First-principles data

According to DFT-LDA, NbWS$_{3}$Se (P3m1) (remark: doubtful: it includes the strain energy of another functional's geometry) has an energy of formation of -1.01 eV per atom.